DFT results

DFT (r2SCAN) run on Ba2CuSi2O7 (P-421m) (remark: the magnetic order is undecided) finished: magnetic moment = 0.0 μB per atom
r2SCAN+U run on RuCoO3 (#148) finished: magnetic moment = 0.2 μB per atom
r2SCAN+U run on NiV2O10P2 (#14) finished: magnetic moment = 0.0 μB per atom
r2SCAN+U run on CsFeF4 (P4/mmm) finished: magnetic moment = 0.0 μB per atom
HSEsol run on SnAgSe2 (#141) finished: magnetic moment = 0.0 μB per atom
DFT (r2SCAN) run on K2Nb2O5F (P4/mmm) finished: magnetic moment = 0.0 μB per atom
DFT-PBE run on NbBAs (#194) finished: magnetic moment = 0.0 μB per atom
r2SCAN+U run on NiLiPO4 (#7) finished: magnetic moment = 0.0 μB per atom
DFT (r2SCAN) run on PaLaRa2O6 (#225) finished: magnetic moment = 0.0 μB per atom
DFT (r2SCAN) run on CaRuGe (P4/nmm) finished: magnetic moment = 0.0 μB per atom
hybrid DFT (HSE06) run on NbAcO4 (#88) finished: magnetic moment = 0.0 μB per atom
DFT (r2SCAN) run on Ru2USi2 (#139) finished: magnetic moment = 0.5 μB per atom